Computed values

Calculations on CaMnB3O7 (Cmme) with r²SCAN yield a calculated lowest unoccupied minus highest occupied band energy on the Brillouin-zone sampling grid (can exceed the band gap, 0 if smaller than 0.1 eV) of 0.47 eV.
Calculations on Cr3YCa2O8 (No. 123) with PBE+U yield a calculated lowest unoccupied minus highest occupied band energy on the Brillouin-zone sampling grid (can exceed the band gap, 0 if smaller than 0.1 eV) of 0.48 eV.
Calculations on CaNiB3O7 (Cmme) with PBE+U yield a calculated lowest unoccupied minus highest occupied band energy on the Brillouin-zone sampling grid (can exceed the band gap, 0 if smaller than 0.1 eV) of 0.00 eV.
With PBE+U, we obtain for Mo2NiKO8 (No. 164) a calculated lowest unoccupied minus highest occupied band energy on the Brillouin-zone sampling grid (can exceed the band gap, 0 if smaller than 0.1 eV) of 0.00 eV.
Calculations on MnInCa3O6 (No. 15) with r²SCAN yield a calculated lowest unoccupied minus highest occupied band energy on the Brillouin-zone sampling grid (can exceed the band gap, 0 if smaller than 0.1 eV) of 0.89 eV.
Calculations on Al2NiPt3 (No. 51) with PBE yield a calculated lowest unoccupied minus highest occupied band energy on the Brillouin-zone sampling grid (can exceed the band gap, 0 if smaller than 0.1 eV) of 0.00 eV.
Calculations on WFeO3F2 (No. 63) with PBE+U yield a calculated lowest unoccupied minus highest occupied band energy on the Brillouin-zone sampling grid (can exceed the band gap, 0 if smaller than 0.1 eV) of 3.01 eV.
With r²SCAN, we obtain for CoB2GeO6 (No. 148) a calculated lowest unoccupied minus highest occupied band energy on the Brillouin-zone sampling grid (can exceed the band gap, 0 if smaller than 0.1 eV) of 1.87 eV.
With PBE+U, we obtain for Co11TiEu (No. 44) a calculated lowest unoccupied minus highest occupied band energy on the Brillouin-zone sampling grid (can exceed the band gap, 0 if smaller than 0.1 eV) of 0.00 eV.
Calculations on Fe2Cr2BaO7 (No. 155) with r²SCAN yield a calculated lowest unoccupied minus highest occupied band energy on the Brillouin-zone sampling grid (can exceed the band gap, 0 if smaller than 0.1 eV) of 1.22 eV.
Calculations on Co17Er2B3 (No. 166) with PBE (remark: 4f levels left out) yield a calculated lowest unoccupied minus highest occupied band energy on the Brillouin-zone sampling grid (can exceed the band gap, 0 if smaller than 0.1 eV) of 0.00 eV.
With PBE+U, we obtain for NaSiVO5 (C2/c) a calculated lowest unoccupied minus highest occupied band energy on the Brillouin-zone sampling grid (can exceed the band gap, 0 if smaller than 0.1 eV) of 1.56 eV.
With PBE, we obtain for Al3Ni8Mg7 (No. 12) a calculated lowest unoccupied minus highest occupied band energy on the Brillouin-zone sampling grid (can exceed the band gap, 0 if smaller than 0.1 eV) of 0.00 eV.
With r²SCAN, we obtain for FeCa2F6 (No. 64) a calculated lowest unoccupied minus highest occupied band energy on the Brillouin-zone sampling grid (can exceed the band gap, 0 if smaller than 0.1 eV) of 1.13 eV.
With PBE, we obtain for Zn5Ir6MnC3 (No. 51) a calculated lowest unoccupied minus highest occupied band energy on the Brillouin-zone sampling grid (can exceed the band gap, 0 if smaller than 0.1 eV) of 0.00 eV.
With PBE+U, we obtain for CrNa3F7 (No. 8) a calculated lowest unoccupied minus highest occupied band energy on the Brillouin-zone sampling grid (can exceed the band gap, 0 if smaller than 0.1 eV) of 2.32 eV.
Calculations on FeCuLiO2 (No. 62) with PBE+U yield a calculated lowest unoccupied minus highest occupied band energy on the Brillouin-zone sampling grid (can exceed the band gap, 0 if smaller than 0.1 eV) of 1.29 eV.
Calculations on Cr2TiAg6F18 (No. 164) with r²SCAN yield a calculated lowest unoccupied minus highest occupied band energy on the Brillouin-zone sampling grid (can exceed the band gap, 0 if smaller than 0.1 eV) of 0.00 eV.
Calculations on SrMn12Fe (Fm-3c) with PBE yield a calculated lowest unoccupied minus highest occupied band energy on the Brillouin-zone sampling grid (can exceed the band gap, 0 if smaller than 0.1 eV) of 0.00 eV.
Calculations on Ni2LiSbO4 (No. 129) with r²SCAN yield a calculated lowest unoccupied minus highest occupied band energy on the Brillouin-zone sampling grid (can exceed the band gap, 0 if smaller than 0.1 eV) of 0.00 eV.
With PBE, we obtain for Ga5Cr3Ta3 (No. 194) a calculated lowest unoccupied minus highest occupied band energy on the Brillouin-zone sampling grid (can exceed the band gap, 0 if smaller than 0.1 eV) of 0.00 eV.
With PBE+U, we obtain for CrMnF5 (No. 15) a calculated lowest unoccupied minus highest occupied band energy on the Brillouin-zone sampling grid (can exceed the band gap, 0 if smaller than 0.1 eV) of 2.40 eV.
Calculations on Mn3NaF7 (No. 74) with PBE+U yield a calculated lowest unoccupied minus highest occupied band energy on the Brillouin-zone sampling grid (can exceed the band gap, 0 if smaller than 0.1 eV) of 2.47 eV.
Calculations on Pb2Mn4O9F2 (No. 12) with r²SCAN yield a calculated lowest unoccupied minus highest occupied band energy on the Brillouin-zone sampling grid (can exceed the band gap, 0 if smaller than 0.1 eV) of 0.00 eV.